Calculated properties

## ordered Ba0.5Sr0.5ZrO3 in R3m
DFT-LDA results
lowest Γ-point phonon frequency excluding acoustic modes (imaginary reported as negative): -153.3 cm^-1

## alpha-CsPbI3 in Pm-3m
HSE06@PBE results
calculated smallest direct gap: 1.877 eV

## SnMgO2, sheet, strained -2% along both in-plane axes
r²SCAN results
ionization potential (IP): 5.48 eV

## PtNiGe2 in P21/m, +1% biaxial strain in the (001) plane, other dimensions held
GGA-PBE results
average nearest-neighbor distance ⟨dNN⟩: 2.433 angstrom
minimum first-shell distance around Ge: 2.371 angstrom
distance from Ge to its farthest first-shell neighbor: 2.907 angstrom